triclinic Cd1 Ge1 O7 Si1 Sn1 [P1, #1], uniaxial strain ∥ [010]: +1.2%
functional: PBEsol
ΔE vs. the undeformed cell: 0.648 meV per atom
uniaxial stress σ (positive in tension): 1.521 GPa

monoclinic Li1 Mn3 Na1 O6 [C2, #5]
functional: PBEsol
remark: doubtful: the gap is so narrow that the bands may be inverted
orientationally averaged effective hole mass (harmonic average): 5.288 m0

SbGaN2 [P-4m2]
functional: PBE
D_calc: 6.032 g/cc
mean NN distance: 2.077 angstrom
a-axis length: 3.404 angstrom
lattice parameter c: 5.214 angstrom
average distance from the Sb site to its 4 nearest neighbors: 2.306 angstrom

cubic elemental selenium [Pm-3m, #221], biaxially strained by +3.6% in the (001) plane
functional: r2SCAN+D3(BJ)
remark: doubtful
average Fermi velocity: 15.03 10⁵ m/s
ΔE vs. the undeformed cell: 25.97 meV per atom

fcc gold, biaxially strained by -1.5% in the (001) plane
functional: PET-OMat-S (machine-learned potential)
ΔE vs. the undeformed cell: 0.432 meV per atom
average in-plane normal stress (+ tensile, − compressive): -0.164 GPa

tetragonal In1 Pb5 Y2 [I4/mmm, #139]
functional: PBE
calculated band gap: 0.00 eV

tetragonal As2 Cu1 Mn3 [P4mm, #99], uniaxial strain ∥ [110]: +1.2%
functional: PET-OMat-S (machine-learned potential)
V/N: 14.0 Å3/atom

orthorhombic Nb1 O8 Ti2 V1 [Cmm2, #35]
functional: MACE-MPA-0 (machine-learned potential)
V/N: 11.2 Å3/atom